{"compound": "zinc-blende aluminum monophosphide", "method": "PET-OMAD-S+D3(BJ) (machine-learned potential)", "Vickers hardness (empirical estimate) [GPa]": 6.442, "longitudinal speed of sound in a polycrystal [km/s]": 7.744, "transverse speed of sound in a polycrystal [km/s]": 4.207, "elastic Debye temperature [K]": 515.1, "lab value": "Vickers hardness = 9.4 GPa (zincblende), Debye temperature = 687 K (300 K)"}
{"compound": "α-Sn", "space_group": "Fd-3m", "method": "PBE", "Vickers hardness (empirical estimate) [GPa]": 3.175, "longitudinal speed of sound in a polycrystal [km/s]": 3.462, "transverse speed of sound in a polycrystal [km/s]": 1.974, "elastic Debye temperature [K]": 196.8, "lab value": "Debye temperature = 210 K (gray); Sn (I41/amd): Vickers hardness = 5 kgf/mm², or 0.049 GPa (typical value), transverse speed of sound = 1594 m/s (293 K); Sn (phase not stated): longitudinal speed of sound = 3.32 km/s (bulk (plate) velocity)"}